Relaxed structures from a DFT study of W on Si's site at the C core of the basal 90° Shockley partial in SiC (P63mc)

They can include metastable forms and reference structures, such as a clean host or a free molecule. Learned potentials proposed many of the starting structures, and made any amorphous part.

The defect in the dipole's cell (C448Si447W, charge +1, net moment 1 μB), relaxed in r2SCAN:
896
Lattice="19.5527 -20.1928 -1.5565 17.7566 20.1928 1.5522 0 0 12.3107" pbc="T T T"
Si 8.979 -2.386 -0.179
C 8.892 -5.502 -0.061
C 17.579 -17.966 -0.017
Si 19.367 -17.341 -0.014
C 19.456 -15.45 -0.014
Si 15.939 -14.794 -0.013
Si 21.242 -14.822 -0.014
C 15.972 -12.905 -0.013
C 21.285 -12.921 -0.015
Si 14.207 -12.275 -0.013
Si 19.513 -12.287 -0.014
Si 24.855 -12.307 -0.02
C 14.207 -10.401 -0.013
C 19.523 -10.396 -0.012
C 24.867 -10.398 -0.015
Si 12.432 -9.791 -0.014
Si 17.744 -9.765 -0.011
Si 23.085 -9.754 -0.013
Si 28.435 -9.758 -0.016
C 12.414 -7.917 -0.018
C 17.723 -7.873 -0.01
C 23.078 -7.844 -0.01
C 28.443 -7.831 -0.01
Si 8.886 -7.355 -0.034
Si 14.175 -7.284 -0.012
Si 19.492 -7.24 -0.009
Si 24.859 -7.197 -0.009
Si 30.235 -7.204 -0.018
C 14.133 -5.406 -0.008
C 19.438 -5.351 -0.007
C 24.83 -5.285 -0.004
C 30.261 -5.288 -0.022
Si 10.65 -4.889 -0.017
Si 5.408 -4.819 -0.018
Si 15.879 -4.749 -0.006
Si 21.203 -4.706 -0.009
Si 32.08 -4.689 -0.013
Si 26.619 -4.617 0.03
C 10.654 -3.055 -0.005
C 5.482 -2.902 -0.016
C 15.777 -2.857 0.002
C 21.088 -2.81 -0.011
C 32.163 -2.784 -0.019
Si 3.74 -2.283 0
Si 13.995 -2.254 0.005
Si 19.269 -2.197 -0.005
Si 24.643 -2.115 0.012
Si 30.373 -2.107 -0.03
C 3.945 -0.405 0.035
C 13.788 -0.366 0.028
C 19.058 -0.312 -0.002
C 36.007 -0.305 -0.01
C 26.564 -2.683 0.091
Si 11.999 0.23 0.072
W 5.933 0.14 0.195
Si 27.17 0.538 0.37
Si 9.424 0.202 1.222
C 8.084 -3.024 1.374
Si 25.079 0.535 1.403
C 8.973 2.092 1.421
C 20.231 -17.981 1.528
Si 22.035 -17.359 1.533
C 22.122 -15.466 1.525
C 16.807 -15.432 1.524
Si 18.584 -14.807 1.524
Si 23.919 -14.845 1.523
C 13.327 -12.882 1.527
C 18.625 -12.912 1.525
C 23.955 -12.937 1.52
Si 16.857 -12.281 1.525
Si 22.179 -12.292 1.524
C 11.551 -10.41 1.526
C 16.862 -10.398 1.526
C 22.193 -10.394 1.526
C 27.542 -10.407 1.522
Si 9.775 -9.808 1.524
Si 15.086 -9.776 1.527
Si 20.41 -9.761 1.527
Si 25.762 -9.752 1.524
C 9.767 -7.942 1.512
C 15.065 -7.893 1.526
C 20.393 -7.862 1.529
C 25.763 -7.831 1.529
Si 11.534 -7.328 1.526
Si 16.827 -7.256 1.529
Si 22.169 -7.224 1.529
Si 27.55 -7.186 1.534
C 11.513 -5.466 1.53
C 6.26 -5.45 1.516
C 16.775 -5.371 1.532
C 22.12 -5.33 1.531
C 27.557 -5.267 1.546
Si 8.037 -4.882 1.462
Si 13.248 -4.789 1.531
Si 18.53 -4.726 1.532
Si 23.893 -4.675 1.533
Si 29.384 -4.655 1.531
C 2.878 -2.885 1.547
C 13.173 -2.897 1.543
C 18.415 -2.833 1.535
C 23.777 -2.781 1.535
C 29.454 -2.758 1.531
Si 6.388 -2.383 1.541
Si 11.406 -2.315 1.53
Si 16.614 -2.217 1.542
Si 21.94 -2.174 1.533
Si 33.114 -2.174 1.525
C 1.332 -0.322 1.549
C 21.694 -0.292 1.53
C 33.359 -0.281 1.498
Si 19.896 0.329 1.541
Si 35.157 0.336 1.521
Si 29.925 0.395 1.522
C 3.353 2.189 1.542
C 19.727 2.221 1.542
Si 10.765 2.76 1.521
Si 16.159 2.822 1.546
Si 21.471 2.865 1.54
Si 31.857 2.895 1.541
C 5.252 4.7 1.535
C 10.693 4.66 1.532
C 16.071 4.713 1.543
C 21.398 4.75 1.545
C 31.922 4.78 1.541
Si 7.064 5.313 1.51
Si 12.476 5.318 1.54
Si 17.842 5.355 1.542
Si 28.427 5.458 1.547
C 7.08 7.231 1.527
C 12.447 7.227 1.541
C 17.8 7.251 1.543
C 23.12 7.284 1.547
C 28.427 7.323 1.542
Si 10.659 7.859 1.538
Si 16.015 7.87 1.543
Si 21.343 7.887 1.544
Si 26.652 7.916 1.548
C 10.66 9.774 1.541
C 16.008 9.764 1.543
C 21.33 9.766 1.542
C 26.645 9.778 1.538
Si 14.231 10.402 1.543
Si 19.559 10.394 1.542
Si 24.869 10.383 1.54
C 14.251 12.309 1.545
C 19.573 12.287 1.543
C 24.867 12.254 1.535
Si 16.039 12.927 1.545
Si 21.347 12.895 1.541
C 16.094 14.823 1.547
C 21.388 14.784 1.541
Si 17.887 15.445 1.546
Si 16.25 17.992 1.548
Si 27.661 -2.092 1.606
C 11.167 -0.423 1.595
C 16.394 -0.331 1.559
Si 3.126 0.304 1.57
Si 14.576 0.285 1.584
C 14.386 2.178 1.552
C 30.083 2.289 1.557
C 24.912 2.387 1.551
Si 5.174 2.806 1.553
Si 26.663 2.992 1.601
C 26.666 4.848 1.573
Si 23.149 5.404 1.551
C 18.001 17.343 1.551
C 28.156 -0.239 1.736
C 6.881 -0.506 1.881
C 8.337 -0.553 2.536
Si 8.837 -2.378 2.929
Si 8.886 -7.343 3.047
C 8.883 -5.479 3.024
Si 24.683 -2.119 3.044
C 24.411 -0.236 3.001
C 30.819 -0.249 3.013
Si 22.555 0.36 3.049
Si 32.561 0.361 3.049
Si 7.949 2.728 2.979
C 7.958 4.644 3.028
C 17.574 -17.964 3.062
Si 19.363 -17.339 3.065
C 19.453 -15.448 3.063
Si 15.949 -14.781 3.064
Si 21.24 -14.82 3.063
C 15.979 -12.897 3.065
C 21.284 -12.92 3.062
Si 14.21 -12.277 3.067
Si 19.511 -12.286 3.064
Si 24.857 -12.307 3.058
C 14.209 -10.404 3.066
C 19.522 -10.395 3.066
C 24.869 -10.398 3.063
Si 12.434 -9.796 3.064
Si 17.743 -9.766 3.066
Si 23.086 -9.754 3.065
Si 28.435 -9.758 3.064
C 12.421 -7.927 3.06
C 17.721 -7.874 3.068
C 23.078 -7.845 3.067
C 28.443 -7.83 3.073
Si 14.177 -7.285 3.064
Si 19.491 -7.241 3.068
Si 24.86 -7.198 3.068
Si 30.235 -7.204 3.075
C 14.136 -5.407 3.066
C 19.436 -5.352 3.071
C 24.833 -5.289 3.069
C 30.263 -5.288 3.083
Si 5.41 -4.822 3.067
Si 10.629 -4.84 3.053
Si 15.878 -4.747 3.072
Si 21.201 -4.707 3.07
Si 32.086 -4.697 3.072
Si 26.622 -4.62 3.075
C 5.499 -2.932 3.076
C 10.592 -2.947 3.063
C 15.774 -2.853 3.079
C 21.082 -2.815 3.071
C 32.182 -2.802 3.076
C 26.572 -2.687 3.078
Si 3.782 -2.251 3.077
Si 13.986 -2.249 3.088
Si 19.266 -2.199 3.075
Si 30.411 -2.111 3.068
C 13.704 -0.366 3.143
C 3.983 -0.348 3.097
C 19.048 -0.315 3.073
C 35.997 -0.303 3.072
Si 0.494 0.322 3.092
Si 17.251 0.311 3.087
C 6.067 2.148 3.076
C 11.668 2.119 3.09
C 17.073 2.205 3.083
C 22.356 2.247 3.081
C 32.71 2.255 3.074
C 27.527 2.378 3.147
Si 13.461 2.784 3.092
Si 18.828 2.844 3.079
Si 24.072 2.93 3.101
Si 34.483 2.872 3.073
Si 29.277 2.999 3.091
C 13.381 4.681 3.082
C 18.743 4.731 3.081
C 24.032 4.802 3.1
C 29.301 4.852 3.081
Si 9.765 5.284 3.066
Si 15.162 5.336 3.083
Si 20.503 5.374 3.082
Si 25.784 5.445 3.106
Si 31.071 5.437 3.08
C 9.761 7.21 3.075
C 15.124 7.239 3.082
C 20.465 7.263 3.082
C 25.771 7.312 3.09
Si 7.981 7.867 3.07
Si 13.337 7.862 3.082
Si 18.685 7.878 3.081
Si 23.996 7.903 3.085
Si 29.312 7.918 3.082
C 13.333 9.768 3.082
C 18.673 9.766 3.081
C 23.985 9.772 3.079
Si 11.555 10.421 3.081
Si 16.899 10.398 3.082
Si 22.213 10.389 3.08
C 11.569 12.344 3.084
C 16.918 12.296 3.083
C 22.219 12.272 3.079
Si 18.698 12.913 3.083
Si 23.992 12.866 3.074
Si 13.366 12.951 3.083
C 18.75 14.804 3.085
C 13.411 14.851 3.083
Si 20.531 15.415 3.088
Si 15.219 15.466 3.085
C 15.327 17.365 3.086
Si 18.899 17.972 3.094
Si 11.831 0.219 3.193
Si 5.768 0.272 3.197
Si 27.875 0.565 3.442
Si 8.366 0.215 4.329
C 8.063 -3.009 4.506
Si 29.968 0.541 4.471
C 8.801 2.082 4.508
C 20.229 -17.978 4.602
Si 22.032 -17.354 4.605
C 22.119 -15.462 4.6
C 16.805 -15.434 4.603
Si 18.583 -14.808 4.604
Si 23.917 -14.84 4.596
C 13.324 -12.889 4.606
C 18.624 -12.912 4.604
C 23.954 -12.934 4.597
Si 16.857 -12.28 4.605
Si 22.178 -12.291 4.601
C 11.552 -10.41 4.603
C 16.862 -10.397 4.606
C 22.192 -10.393 4.603
C 27.54 -10.408 4.599
Si 9.776 -9.81 4.599
Si 15.086 -9.775 4.605
Si 20.41 -9.759 4.605
Si 25.762 -9.751 4.602
C 9.768 -7.945 4.585
C 15.064 -7.891 4.605
C 20.394 -7.859 4.607
C 25.762 -7.829 4.607
Si 11.533 -7.326 4.592
Si 16.826 -7.256 4.607
Si 22.171 -7.222 4.607
Si 27.545 -7.177 4.612
C 6.259 -5.461 4.597
C 11.512 -5.461 4.586
C 16.774 -5.371 4.61
C 22.127 -5.325 4.608
C 27.535 -5.243 4.625
Si 8.025 -4.873 4.562
Si 13.254 -4.8 4.606
Si 18.529 -4.726 4.61
Si 23.905 -4.668 4.606
Si 29.338 -4.604 4.608
C 2.892 -2.865 4.616
C 13.189 -2.919 4.617
C 18.414 -2.833 4.614
C 23.811 -2.766 4.598
C 29.337 -2.63 4.604
Si 11.426 -2.368 4.634
Si 6.384 -2.298 4.616
Si 16.616 -2.217 4.619
Si 21.952 -2.172 4.603
Si 33.124 -2.174 4.606
C 1.36 -0.318 4.634
C 16.409 -0.331 4.625
C 21.695 -0.292 4.58
C 33.359 -0.282 4.604
Si 14.602 0.287 4.643
Si 19.894 0.328 4.602
Si 35.154 0.338 4.614
Si 25.119 0.388 4.599
C 3.367 2.19 4.63
C 14.402 2.18 4.625
C 19.722 2.221 4.617
C 24.959 2.286 4.632
C 30.141 2.391 4.62
Si 10.693 2.689 4.603
Si 5.197 2.798 4.635
Si 16.167 2.825 4.622
Si 21.465 2.865 4.617
Si 31.891 2.937 4.615
C 10.659 4.621 4.612
C 5.256 4.695 4.617
C 16.075 4.714 4.62
C 21.395 4.752 4.621
C 26.664 4.834 4.648
C 31.942 4.809 4.617
Si 7.066 5.301 4.589
Si 12.458 5.298 4.617
Si 17.844 5.357 4.62
Si 23.142 5.417 4.627
Si 28.427 5.448 4.63
C 7.082 7.224 4.604
C 12.438 7.217 4.618
C 17.802 7.252 4.62
C 23.116 7.292 4.624
C 28.427 7.317 4.623
Si 10.656 7.857 4.615
Si 16.017 7.87 4.62
Si 21.341 7.89 4.621
Si 26.653 7.914 4.626
C 10.659 9.774 4.618
C 16.008 9.765 4.62
C 21.329 9.768 4.619
C 26.645 9.776 4.616
Si 14.231 10.405 4.62
Si 19.558 10.395 4.62
Si 24.87 10.384 4.617
C 14.251 12.312 4.622
C 19.572 12.287 4.621
C 24.869 12.257 4.612
Si 16.04 12.929 4.622
Si 21.347 12.894 4.62
C 16.094 14.824 4.623
C 21.391 14.778 4.621
Si 17.887 15.447 4.625
C 17.999 17.347 4.631
Si 16.247 17.993 4.627
Si 27.38 -2.063 4.673
C 6.609 -0.399 4.705
Si 3.175 0.301 4.661
Si 26.669 2.974 4.675
C 11.031 -0.538 4.845
C 26.894 -0.232 4.798
C 9.494 -0.557 5.54
Si 8.983 -2.389 5.981
C 17.578 -17.965 6.137
Si 19.366 -17.34 6.141
C 19.455 -15.448 6.142
Si 15.939 -14.794 6.142
Si 21.242 -14.82 6.141
C 15.972 -12.905 6.143
C 21.285 -12.92 6.141
Si 14.207 -12.275 6.143
Si 19.512 -12.286 6.142
Si 24.855 -12.306 6.135
C 14.207 -10.401 6.143
C 19.522 -10.395 6.143
C 24.867 -10.397 6.141
Si 12.432 -9.792 6.142
Si 17.744 -9.765 6.144
Si 23.085 -9.754 6.143
Si 28.435 -9.758 6.139
C 12.414 -7.917 6.138
C 17.723 -7.872 6.145
C 23.077 -7.844 6.146
C 28.443 -7.831 6.146
Si 8.886 -7.356 6.122
Si 14.175 -7.284 6.145
Si 19.492 -7.24 6.146
Si 24.859 -7.197 6.146
Si 30.235 -7.205 6.137
C 8.893 -5.505 6.096
C 14.133 -5.406 6.149
C 19.438 -5.35 6.148
C 30.26 -5.288 6.133
Si 10.65 -4.891 6.14
Si 5.408 -4.815 6.133
Si 21.203 -4.705 6.147
Si 32.08 -4.689 6.142
C 5.49 -2.926 6.135
C 21.088 -2.81 6.144
C 32.162 -2.784 6.136
Si 30.373 -2.107 6.125
C 24.234 -0.261 6.103
C 36.009 -0.304 6.144
C 30.641 -0.216 6.077
Si 22.491 0.351 6.129
Si 32.492 0.372 6.121
C 11.693 2.121 6.145
Si 7.957 2.73 6.093
C 7.961 4.648 6.126
Si 9.764 5.287 6.145
Si 7.981 7.867 6.146
C 24.83 -5.285 6.152
Si 15.879 -4.749 6.151
Si 26.619 -4.617 6.186
C 10.658 -3.059 6.152
C 15.778 -2.857 6.158
C 26.564 -2.683 6.246
Si 13.996 -2.255 6.162
Si 3.788 -2.239 6.161
Si 19.269 -2.197 6.151
Si 24.643 -2.115 6.167
C 13.79 -0.366 6.186
C 4.055 -0.344 6.218
C 19.058 -0.312 6.153
Si 12 0.229 6.231
Si 0.493 0.323 6.159
Si 17.246 0.311 6.167
C 6.099 2.146 6.184
C 17.071 2.204 6.163
C 22.347 2.247 6.152
C 32.698 2.257 6.152
C 27.515 2.355 6.226
Si 13.472 2.796 6.155
Si 18.829 2.841 6.159
Si 24.067 2.934 6.154
Si 29.268 2.948 6.174
Si 34.479 2.869 6.154
C 13.386 4.689 6.156
C 18.743 4.729 6.159
C 24.029 4.804 6.158
C 29.294 4.821 6.167
Si 15.165 5.339 6.157
Si 20.503 5.373 6.16
Si 25.784 5.443 6.18
Si 31.064 5.425 6.158
C 9.761 7.212 6.152
C 15.126 7.24 6.158
C 20.465 7.262 6.16
C 25.771 7.311 6.167
Si 13.338 7.861 6.156
Si 18.685 7.878 6.159
Si 23.996 7.903 6.162
Si 29.312 7.92 6.159
C 13.335 9.766 6.157
C 18.673 9.765 6.159
C 23.985 9.771 6.157
Si 11.557 10.416 6.158
Si 16.899 10.398 6.159
Si 22.213 10.388 6.158
C 11.575 12.332 6.162
C 16.919 12.298 6.16
C 22.219 12.27 6.157
Si 13.369 12.948 6.163
Si 18.699 12.916 6.16
Si 23.993 12.863 6.153
C 13.417 14.848 6.165
C 18.754 14.809 6.161
Si 20.537 15.427 6.162
Si 15.222 15.465 6.164
C 15.332 17.363 6.166
Si 18.909 17.978 6.17
Si 5.93 0.252 6.278
Si 27.17 0.538 6.525
Si 9.421 0.209 7.362
C 8.073 -3.028 7.523
Si 8.032 -4.88 7.615
Si 25.079 0.535 7.559
C 8.973 2.098 7.569
C 20.229 -17.98 7.682
Si 22.033 -17.358 7.683
C 22.121 -15.465 7.682
C 16.807 -15.432 7.68
Si 18.584 -14.807 7.68
Si 23.919 -14.847 7.674
C 13.327 -12.882 7.682
C 18.625 -12.912 7.681
C 23.956 -12.939 7.677
Si 16.857 -12.281 7.681
Si 22.179 -12.293 7.68
C 11.551 -10.41 7.682
C 16.862 -10.398 7.682
C 22.193 -10.394 7.681
C 27.541 -10.407 7.678
Si 9.775 -9.809 7.679
Si 15.086 -9.777 7.682
Si 20.41 -9.761 7.683
Si 25.762 -9.752 7.68
C 9.767 -7.942 7.668
C 15.065 -7.893 7.682
C 20.393 -7.862 7.685
C 25.763 -7.831 7.684
Si 11.533 -7.327 7.683
Si 16.827 -7.256 7.685
Si 22.169 -7.224 7.685
Si 27.55 -7.186 7.689
C 6.258 -5.456 7.67
C 11.512 -5.465 7.688
C 16.775 -5.371 7.688
C 22.12 -5.33 7.687
C 27.557 -5.267 7.701
Si 13.247 -4.788 7.687
Si 18.53 -4.726 7.688
Si 23.893 -4.675 7.688
Si 29.384 -4.655 7.687
C 2.885 -2.873 7.689
C 13.172 -2.896 7.7
C 18.415 -2.833 7.69
C 23.777 -2.781 7.691
C 29.454 -2.758 7.687
Si 6.375 -2.36 7.674
Si 11.403 -2.312 7.686
Si 16.615 -2.216 7.698
Si 21.94 -2.174 7.688
Si 33.113 -2.173 7.679
C 1.338 -0.318 7.697
C 16.395 -0.331 7.715
C 21.694 -0.292 7.686
C 33.357 -0.281 7.652
Si 3.138 0.305 7.707
Si 14.577 0.286 7.74
Si 19.896 0.329 7.696
Si 35.154 0.337 7.673
Si 29.925 0.395 7.678
C 3.352 2.196 7.7
C 14.387 2.178 7.706
C 19.727 2.221 7.697
C 30.083 2.289 7.712
C 24.912 2.387 7.706
Si 5.177 2.81 7.691
Si 10.761 2.763 7.672
Si 16.16 2.823 7.701
Si 21.471 2.865 7.695
Si 31.857 2.895 7.697
C 5.249 4.703 7.689
C 10.692 4.662 7.687
C 16.071 4.713 7.698
C 21.398 4.75 7.7
C 26.666 4.848 7.728
C 31.922 4.78 7.697
Si 7.059 5.315 7.663
Si 12.476 5.319 7.695
Si 17.842 5.356 7.698
Si 23.149 5.404 7.706
Si 28.427 5.458 7.702
C 7.08 7.232 7.682
C 12.446 7.228 7.696
C 17.8 7.251 7.698
C 23.12 7.284 7.702
C 28.427 7.323 7.697
Si 10.658 7.857 7.692
Si 16.016 7.87 7.697
Si 21.343 7.886 7.699
Si 26.653 7.915 7.703
C 10.66 9.774 7.696
C 16.008 9.765 7.698
C 21.33 9.765 7.697
C 26.646 9.777 7.694
Si 14.231 10.403 7.698
Si 19.559 10.394 7.697
Si 24.869 10.382 7.695
C 14.252 12.309 7.7
C 19.573 12.287 7.698
C 24.868 12.251 7.69
Si 16.04 12.928 7.7
Si 21.347 12.895 7.696
C 16.095 14.823 7.702
C 21.39 14.78 7.696
Si 17.889 15.447 7.701
C 18.003 17.345 7.705
Si 16.252 17.994 7.703
Si 27.661 -2.092 7.762
C 11.164 -0.42 7.756
Si 26.663 2.992 7.756
C 6.753 -0.523 7.897
C 28.156 -0.239 7.892
C 8.277 -0.524 8.622
Si 8.813 -2.359 9.063
Si 7.95 2.732 9.119
C 17.574 -17.965 9.218
Si 19.363 -17.34 9.22
C 19.453 -15.449 9.219
Si 15.949 -14.781 9.22
Si 21.24 -14.82 9.219
C 15.978 -12.897 9.221
C 21.284 -12.921 9.219
Si 14.21 -12.277 9.222
Si 19.511 -12.287 9.22
Si 24.857 -12.308 9.213
C 14.209 -10.404 9.222
C 19.522 -10.396 9.221
C 24.869 -10.399 9.219
Si 12.434 -9.796 9.22
Si 17.743 -9.766 9.222
Si 23.086 -9.755 9.22
Si 28.435 -9.758 9.219
C 12.421 -7.926 9.216
C 17.722 -7.874 9.223
C 23.078 -7.845 9.223
C 28.443 -7.83 9.229
Si 8.885 -7.342 9.202
Si 14.177 -7.284 9.22
Si 19.491 -7.241 9.224
Si 24.86 -7.198 9.223
Si 30.235 -7.205 9.23
C 8.88 -5.478 9.178
C 14.136 -5.406 9.222
C 19.437 -5.352 9.226
C 24.833 -5.289 9.224
C 30.263 -5.289 9.238
Si 5.405 -4.827 9.215
Si 10.622 -4.833 9.207
Si 15.878 -4.747 9.227
Si 21.201 -4.707 9.226
Si 32.087 -4.697 9.228
Si 26.622 -4.62 9.23
C 5.487 -2.943 9.217
C 10.576 -2.936 9.215
C 15.773 -2.853 9.235
C 21.082 -2.815 9.226
C 32.182 -2.802 9.231
C 26.572 -2.687 9.233
Si 3.774 -2.253 9.225
Si 13.985 -2.248 9.244
Si 19.267 -2.199 9.23
Si 24.683 -2.119 9.199
Si 30.411 -2.111 9.223
C 3.961 -0.352 9.249
C 19.048 -0.315 9.229
C 35.992 -0.303 9.222
C 24.411 -0.236 9.156
C 30.819 -0.249 9.168
Si 0.486 0.322 9.234
Si 5.742 0.262 9.239
Si 17.252 0.312 9.242
Si 22.555 0.36 9.204
Si 32.561 0.361 9.204
C 6.069 2.139 9.214
C 11.67 2.122 9.242
C 17.073 2.205 9.238
C 22.356 2.247 9.236
C 32.71 2.255 9.229
Si 13.463 2.785 9.245
Si 18.829 2.844 9.234
Si 34.483 2.871 9.228
Si 29.277 2.999 9.247
C 7.958 4.646 9.181
C 13.382 4.683 9.236
C 18.743 4.731 9.236
C 29.301 4.852 9.237
Si 9.766 5.285 9.22
Si 15.163 5.337 9.237
Si 20.503 5.374 9.237
Si 31.071 5.437 9.235
C 9.761 7.21 9.23
C 15.125 7.24 9.237
C 20.465 7.263 9.237
C 25.771 7.312 9.246
Si 7.981 7.867 9.224
Si 13.337 7.863 9.236
Si 18.685 7.878 9.236
Si 23.996 7.903 9.241
Si 29.312 7.918 9.237
C 13.334 9.768 9.237
C 18.673 9.765 9.236
C 23.985 9.771 9.235
Si 11.555 10.421 9.236
Si 16.899 10.398 9.237
Si 22.213 10.388 9.235
C 11.569 12.344 9.239
C 16.919 12.297 9.238
C 22.218 12.27 9.233
Si 18.699 12.915 9.237
Si 23.991 12.865 9.228
Si 13.366 12.951 9.238
C 18.752 14.806 9.238
C 13.411 14.851 9.238
Si 20.535 15.423 9.235
Si 15.219 15.466 9.239
C 15.326 17.365 9.239
Si 18.904 17.977 9.243
C 13.705 -0.365 9.299
Si 11.833 0.223 9.345
C 27.527 2.378 9.303
Si 24.072 2.93 9.256
C 24.032 4.802 9.256
Si 25.784 5.445 9.262
Si 27.875 0.565 9.597
Si 8.377 0.236 10.433
Si 29.969 0.541 10.626
C 9.768 -7.944 10.74
Si 11.532 -7.324 10.746
C 11.51 -5.457 10.74
Si 8.025 -4.872 10.714
C 8.057 -3.003 10.657
Si 6.37 -2.333 10.742
C 21.695 -0.292 10.735
C 8.809 2.091 10.65
Si 7.07 5.3 10.743
C 20.23 -17.981 10.757
Si 22.032 -17.357 10.759
C 22.121 -15.466 10.755
C 16.805 -15.435 10.759
Si 18.583 -14.808 10.759
Si 23.919 -14.846 10.752
C 13.324 -12.889 10.761
C 18.624 -12.913 10.759
C 23.956 -12.939 10.751
Si 16.857 -12.28 10.761
Si 22.179 -12.293 10.756
C 11.551 -10.41 10.759
C 16.862 -10.397 10.761
C 22.193 -10.394 10.759
C 27.541 -10.409 10.754
Si 9.775 -9.809 10.754
Si 15.086 -9.775 10.76
Si 20.41 -9.76 10.76
Si 25.762 -9.752 10.758
C 15.065 -7.891 10.76
C 20.395 -7.86 10.762
C 25.762 -7.829 10.762
Si 16.827 -7.256 10.762
Si 22.171 -7.222 10.762
Si 27.545 -7.177 10.768
C 6.257 -5.455 10.753
C 16.774 -5.371 10.765
C 22.127 -5.325 10.764
C 27.535 -5.243 10.78
Si 13.252 -4.799 10.76
Si 18.529 -4.726 10.766
Si 23.905 -4.668 10.762
Si 29.339 -4.604 10.763
C 2.877 -2.882 10.759
C 13.184 -2.917 10.771
C 18.414 -2.833 10.769
C 23.811 -2.766 10.754
C 29.337 -2.63 10.759
Si 11.419 -2.364 10.784
Si 16.616 -2.217 10.773
Si 21.952 -2.172 10.758
Si 33.125 -2.174 10.762
Si 27.38 -2.063 10.828
C 6.583 -0.41 10.755
C 1.336 -0.321 10.778
C 16.409 -0.331 10.78
C 33.359 -0.282 10.759
Si 3.136 0.299 10.786
Si 14.603 0.288 10.798
Si 19.895 0.328 10.758
Si 35.154 0.337 10.768
Si 25.119 0.387 10.755
C 3.366 2.184 10.783
C 14.402 2.181 10.78
C 19.722 2.221 10.772
C 24.959 2.286 10.787
C 30.141 2.391 10.775
Si 10.703 2.694 10.753
Si 5.193 2.786 10.765
Si 16.167 2.826 10.777
Si 21.465 2.865 10.772
Si 31.891 2.937 10.771
Si 26.669 2.973 10.83
C 10.662 4.624 10.766
C 5.26 4.685 10.772
C 16.075 4.715 10.775
C 21.395 4.752 10.776
C 26.664 4.834 10.804
C 31.942 4.809 10.772
Si 12.461 5.3 10.771
Si 17.844 5.357 10.775
Si 23.142 5.417 10.782
Si 28.427 5.448 10.786
C 7.083 7.223 10.76
C 12.439 7.218 10.773
C 17.802 7.252 10.775
C 23.116 7.292 10.779
C 28.427 7.317 10.778
Si 10.657 7.859 10.769
Si 16.017 7.871 10.775
Si 21.341 7.89 10.777
Si 26.653 7.914 10.781
C 10.66 9.775 10.773
C 16.008 9.765 10.775
C 21.329 9.768 10.775
C 26.645 9.776 10.772
Si 14.231 10.405 10.775
Si 19.558 10.394 10.775
Si 24.87 10.384 10.773
C 14.251 12.311 10.777
C 19.571 12.285 10.775
C 24.868 12.258 10.768
Si 16.039 12.929 10.777
Si 21.346 12.892 10.772
C 16.093 14.824 10.778
C 21.387 14.774 10.772
Si 17.886 15.447 10.777
C 17.997 17.346 10.779
Si 16.245 17.993 10.779
C 11.023 -0.533 10.996
C 26.894 -0.232 10.953
C 9.475 -0.554 11.678
C 30.642 -0.216 12.233
Si 7.994 2.747 12.243
C 24.234 -0.261 12.259
Si 0.489 0.321 12.315
Si 17.246 0.311 12.322
Si 22.491 0.351 12.285
Si 32.494 0.371 12.277
C 11.694 2.122 12.3
C 6.138 2.166 12.339
C 17.071 2.204 12.319
C 22.347 2.247 12.307
C 32.699 2.256 12.308
Si 13.473 2.797 12.31
Si 18.829 2.841 12.315
Si 24.067 2.934 12.31
Si 29.268 2.947 12.33
Si 34.479 2.868 12.31
C 7.972 4.656 12.281
C 13.386 4.689 12.312
C 18.743 4.729 12.315
C 24.029 4.804 12.314
C 29.294 4.821 12.323
Si 9.772 5.293 12.301
Si 15.165 5.34 12.312
Si 20.503 5.373 12.316
Si 25.784 5.443 12.336
Si 31.064 5.425 12.313
C 9.764 7.215 12.307
C 15.126 7.241 12.313
C 20.465 7.263 12.316
C 25.771 7.311 12.322
Si 7.982 7.867 12.302
Si 13.338 7.861 12.311
Si 18.685 7.877 12.315
Si 23.995 7.903 12.318
Si 29.312 7.92 12.314
C 13.335 9.766 12.313
C 18.673 9.765 12.315
C 23.985 9.772 12.312
Si 11.557 10.416 12.313
Si 16.899 10.397 12.315
Si 22.212 10.388 12.313
C 11.575 12.333 12.317
C 16.917 12.296 12.316
C 22.218 12.271 12.312
Si 13.369 12.948 12.318
Si 18.697 12.913 12.314
Si 23.992 12.864 12.308
C 13.417 14.848 12.321
C 18.749 14.804 12.315
Si 20.53 15.415 12.309
Si 15.222 15.465 12.318
C 15.333 17.363 12.321
Si 18.898 17.973 12.319
C 27.515 2.355 12.381
